Task: estimate the LAK on r²SCAN geometries result for an O atom (bonded to 3 Ga; 1.59 Å from the defect) at interstitial H (charge -1; as a hydroxyl; nearest metals Ga at 2.5 Å, Ga at 2.5 Å, Ga at 2.8 Å, Ga at 3.0 Å and Ga at 3.0 Å) in Ga$_2$O$_3$ (amorphous) (remark: such values missed their lab check; a learned potential made the glass; metals trap two of the electrons, and in HSE06 such forms are almost never as stable as charge +1; includes a lasting rearrangement of the glass).
Answer: ¹⁷O QCC (C_Q) 2.14 MHz

Task: estimate the HSE06 on r²SCAN geometries result for an O atom (bonded to 2 In, 1 Ga and 1 Zn; 3.28 Å from the defect) at interstitial H (charge -1; as a hydroxyl; nearest metals Zn at 2.4 Å, Zn at 2.6 Å, In at 2.8 Å, Zn at 3.2 Å and In at 3.3 Å) in amorphous InGaZnO4 of low density (5.53 g/cm³) (remark: such values missed their lab check; a learned potential made the glass; metals trap two of the electrons, and in HSE06 such forms are almost never as stable as charge +1).
Answer: ¹⁷O QCC (C_Q) 3.91 MHz

Task: estimate the HSE06 on r²SCAN geometries result for an O atom (bonded to 2 Ga and 1 Zn; 2.72 Å from the defect) at an O vacancy holding two H (charge +2; as one H on metal and a hydroxyl; the missing O was bonded to 2 Ga and 1 Zn; nearest metals Ga at 1.7 Å, Ga at 2.1 Å, Zn at 2.2 Å, Zn at 3.3 Å and Zn at 3.5 Å) in amorphous ternary oxide containing gallium and zinc in a mole ratio of 1 to 1 (remark: such values missed their lab check; a learned potential made the glass).
Answer: ¹⁷O QCC (C_Q) 5.12 MHz

Q: What does DFT-r2SCAN give for an O atom (bonded to 1 In, 1 Ga and 1 Zn; 3.25 Å from the defect) at interstitial H (charge +1; as a hydroxyl; nearest metals Ga at 2.4 Å, Zn at 2.5 Å, Zn at 2.6 Å, Zn at 3.1 Å and Ga at 3.2 Å) in amorphous phase of In-Ga-Zn-O with 5:1:3 cation stoichiometry (remark: such values missed their lab check; a learned potential made the glass; includes a lasting rearrangement of the glass)?
A: The ¹⁷O QCC (C_Q) is 4.80 MHz and the asymmetry parameter η of the electric field gradient tensor is 0.36.

Q: What does HSE06 on r²SCAN geometries give for an O atom (bonded to 2 In and 2 Ga; 2.47 Å from the defect) at interstitial H (charge -1; as H on metal; nearest metals Ga at 1.6 Å, Ga at 2.0 Å, Ga at 2.4 Å, In at 3.1 Å and Ga at 3.2 Å) in amorphous ternary oxide containing indium and gallium in a mole ratio of 1 to 5 (remark: such values missed their lab check; a learned potential made the glass; usually not the lowest form at this charge)?
A: The ¹⁷O QCC (C_Q) is -3.00 MHz.

Task: estimate the DFT-r2SCAN result for an O atom (bonded to 1 In and 2 Zn; to 1 In and 3 Zn without the defect; 1.82 Å from the defect) at an O vacancy (charge +2; the missing O was bonded to 1 In and 2 Zn; nearest metals In at 2.1 Å, Zn at 2.3 Å, Zn at 3.0 Å, Ga at 3.3 Å and Zn at 3.4 Å) in amorphous In-Ga-Zn oxide (In:Ga:Zn = 1:3:6) (remark: such values missed their lab check; a learned potential made the glass).
Answer: ¹⁷O QCC (C_Q) -4.68 MHz and asymmetry parameter η of the electric field gradient tensor 0.61

Q: What does HSE06 on r²SCAN geometries give for an O atom (bonded to 4 In; 3.17 Å from the defect) at an O vacancy holding two H (charge +2; as one H on metal and a hydroxyl; the missing O was bonded to 4 In; nearest metals In at 2.0 Å, In at 2.3 Å, In at 2.4 Å, In at 3.0 Å and In at 3.7 Å) in In$_2$O$_3$ (amorphous) (remark: such values missed their lab check; a learned potential made the glass)?
A: The ¹⁷O QCC (C_Q) is -2.06 MHz.

Q: What does LAK on r²SCAN geometries give for an O atom (bonded to 1 In, 1 Ga and 1 Zn; 3.18 Å from the defect) at interstitial H (charge -1; as a hydroxyl; nearest metals Ga at 2.5 Å, Zn at 2.8 Å, In at 2.9 Å, Ga at 3.0 Å and Zn at 3.3 Å) in amorphous phase of In-Ga-Zn-O with 1:1:2 cation stoichiometry (remark: such values missed their lab check; a learned potential made the glass; metals trap two of the electrons, and in HSE06 such forms are almost never as stable as charge +1; includes a lasting rearrangement of the glass)?
A: The ¹⁷O QCC (C_Q) is 3.75 MHz.

Q: What does DFT-r2SCAN give for an O atom (bonded to 2 In and 1 Ga; 1.75 Å from the defect) at interstitial H (charge +1; as a hydroxyl; nearest metals Ga at 2.4 Å, In at 2.6 Å, In at 2.9 Å, In at 3.1 Å and In at 3.3 Å) in amorphous In-Ga-Zn oxide (In:Ga:Zn = 10:1:1) (remark: such values missed their lab check; a learned potential made the glass; includes a lasting rearrangement of the glass; the sign means little, as η is near 1)?
A: The ¹⁷O QCC (C_Q) is -3.06 MHz and the asymmetry parameter η of the electric field gradient tensor is 0.92.

Task: estimate the DFT-r2SCAN result for an O atom (bonded to 4 In; 3.62 Å from the defect) at interstitial H (charge +1; as a hydroxyl; nearest metals Ga at 2.3 Å, Ga at 2.3 Å, Ga at 2.5 Å, Ga at 2.9 Å and In at 3.2 Å) in amorphous ternary oxide containing indium and gallium in a mole ratio of 1 to 1 (remark: such values missed their lab check; a learned potential made the glass).
Answer: ¹⁷O QCC (C_Q) 1.70 MHz and asymmetry parameter η of the electric field gradient tensor 0.72

Q: What does HSE06 on r²SCAN geometries give for an O atom (bonded to 2 In and 1 Zn; 3.41 Å from the defect) at interstitial H (charge -1; as a hydroxyl; nearest metals Zn at 2.3 Å, Zn at 2.4 Å, In at 2.7 Å, In at 2.7 Å and In at 3.1 Å) in amorphous phase of In-Ga-Zn-O with 5:1:6 cation stoichiometry (remark: such values missed their lab check; a learned potential made the glass; metals trap two of the electrons, and in HSE06 such forms are almost never as stable as charge +1; includes a lasting rearrangement of the glass)?
A: The ¹⁷O QCC (C_Q) is 3.18 MHz.

Q: What does HSE06 on r²SCAN geometries give for an O atom (bonded to 2 Ga and 1 Zn; 3.67 Å from the defect) at an O vacancy holding one H (charge -1; as H on metal; the missing O was bonded to 1 In, 2 Ga and 1 Zn; nearest metals Ga at 1.8 Å, In at 2.0 Å, In at 2.2 Å, Zn at 2.5 Å and In at 3.2 Å) in amorphous In-Ga-Zn oxide (In:Ga:Zn = 1:2:1) (remark: such values missed their lab check; a learned potential made the glass; the structure isn't a minimum in HSE06; metals trap two of the electrons, and in HSE06 such forms are almost never as stable as charge +1)?
A: The ¹⁷O QCC (C_Q) is 4.76 MHz.

Q: What does HSE06 on r²SCAN geometries give for an O atom (bonded to 2 Ga and 2 Zn at 1.83 to 2.24 Å) in amorphous In-Ga-Zn oxide (In:Ga:Zn = 2:1:2) (defect-free, quenched sample 3) (remark: such values missed their lab check; a learned potential made the glass)?
A: The ¹⁷O QCC (C_Q) is 4.80 MHz.

Task: estimate the DFT-r2SCAN result for an O atom (bonded to 2 Ga and 1 Zn; 3.23 Å from the defect) at interstitial H (charge -1; as H on metal; nearest metals Zn at 1.6 Å, Ga at 1.8 Å, Zn at 2.8 Å, Zn at 2.9 Å and Ga at 2.9 Å) in amorphous phase of In-Ga-Zn-O with 1:3:2 cation stoichiometry (remark: such values missed their lab check; a learned potential made the glass; usually not the lowest form at this charge).
Answer: ¹⁷O QCC (C_Q) 4.92 MHz and asymmetry parameter η of the electric field gradient tensor 0.72

Task: estimate the LAK on r²SCAN geometries result for an O atom (neighbours Zn at 1.96 Å (which has 4 O), In at 2.16 Å (5 O), In at 2.31 Å (5 O), In at 2.38 Å (6 O); 2.37 Å from the defect) at an O vacancy (charge +2; the missing O was bonded to 4 In; nearest metals In at 2.0 Å, In at 2.1 Å, In at 2.3 Å, In at 2.6 Å and In at 3.4 Å) in amorphous In-Zn oxide (In:Zn = 2:1) (remark: such values missed their lab check; a learned potential made the glass).
Answer: ¹⁷O QCC (C_Q) -1.36 MHz and asymmetry parameter η of the electric field gradient tensor 0.48

Q: What does LAK on r²SCAN geometries give for an O atom (bonded to 1 Ga and 3 Zn; 3.40 Å from the defect) at interstitial H (charge +1; as a hydroxyl; nearest metals Zn at 2.4 Å, In at 2.7 Å, In at 2.7 Å, In at 2.7 Å and Ga at 3.4 Å) in amorphous phase of In-Ga-Zn-O with 3:1:2 cation stoichiometry (remark: such values missed their lab check; a learned potential made the glass)?
A: The ¹⁷O QCC (C_Q) is -0.81 MHz.

Task: estimate the HSE06 on r²SCAN geometries result for an O atom (bonded to 1 In and 3 Zn; 3.15 Å from the defect) at interstitial H (charge -1; as H on metal; nearest metals Zn at 1.6 Å, In at 1.9 Å, Zn at 2.7 Å, Zn at 2.8 Å and Zn at 2.8 Å) in amorphous ternary oxide containing indium and zinc in a mole ratio of 1 to 2 (remark: such values missed their lab check; a learned potential made the glass; the structure isn't a minimum in HSE06; usually not the lowest form at this charge).
Answer: ¹⁷O QCC (C_Q) 3.40 MHz

Task: estimate the LAK on r²SCAN geometries result for an O atom (bonded to 2 In and 2 Zn; 2.53 Å from the defect) at interstitial H (charge -1; as H on metal; nearest metals In at 1.8 Å, In at 2.1 Å, Zn at 2.5 Å, Ga at 2.5 Å and Zn at 3.2 Å) in amorphous phase of In-Ga-Zn-O with 4:2:3 cation stoichiometry (remark: such values missed their lab check; a learned potential made the glass; usually not the lowest form at this charge).
Answer: ¹⁷O QCC (C_Q) 2.55 MHz

Task: estimate the LAK on r²SCAN geometries result for an O atom (bonded to 2 Ga and 1 Zn; 2.66 Å from the defect) at interstitial H (charge -1; as H on metal; nearest metals Ga at 1.7 Å, Ga at 1.7 Å, Ga at 2.8 Å, Ga at 3.1 Å and Zn at 3.3 Å) in amorphous phase of In-Ga-Zn-O with 2:1:1 cation stoichiometry (remark: such values missed their lab check; a learned potential made the glass; usually not the lowest form at this charge; the sign means little, as η is near 1).
Answer: ¹⁷O QCC (C_Q) -4.44 MHz

Q: What does LAK on r²SCAN geometries give for an O atom (bonded to 3 Zn; 3.93 Å from the defect) at interstitial H (charge -1; as a hydroxyl; nearest metals Zn at 2.4 Å, Zn at 2.4 Å, Zn at 2.6 Å, Zn at 2.6 Å and Zn at 3.3 Å) in amorphous ternary oxide containing gallium and zinc in a mole ratio of 1 to 5 (remark: such values missed their lab check; a learned potential made the glass; it may ionize in a larger cell; metals trap two of the electrons, and in HSE06 such forms are almost never as stable as charge +1; includes a lasting rearrangement of the glass)?
A: The ¹⁷O QCC (C_Q) is 4.00 MHz.

Task: estimate the DFT-r2SCAN result for an O atom (bonded to 3 Ga; 2.72 Å from the defect) at an O vacancy (charge 0; the missing O was bonded to 3 Ga; nearest metals Ga at 1.4 Å, Ga at 1.5 Å, Ga at 2.1 Å, Ga at 3.2 Å and Ga at 3.3 Å) in amorphous ternary oxide containing gallium and zinc in a mole ratio of 5 to 1 (remark: such values missed their lab check; a learned potential made the glass).
Answer: ¹⁷O QCC (C_Q) 6.55 MHz and asymmetry parameter η of the electric field gradient tensor 0.38

Task: estimate the r²SCAN with semicore states result for an O atom (bonded to 3 Ga at 1.81 to 1.98 Å) in amorphous phase of In-Ga-Zn-O with 1:4:1 cation stoichiometry (defect-free, quenched sample 1) (remark: such values missed their lab check; a learned potential made the glass; the sign means little, as η is near 1).
Answer: ¹⁷O QCC (C_Q) 4.17 MHz